La₄Pd₁₂Zn [#229] | r2SCAN | ħω_p (intraband, unscreened): 3.14 eV | lowest plasmon energy: 9.91 eV | αs (opaque sample): 51 % | daylight transmittance of a 10 nm film: 23 % | avg. Im ε_inter for λ from 800 to 2500 nm: 15
CsZn₃F₉ [#191] | r2SCAN | ħω_p (intraband, unscreened): 2.63 eV | lowest unscreened intraband plasma energy over electric-field directions: 2.37 eV | lowest plasmon energy: 2.61 eV | width of the transparency window above the plasmon: 6.25 eV | localized surface plasmon resonance quality factor −ε1/ε2 at 633 nm: 0.45 | αs (opaque sample): 51 %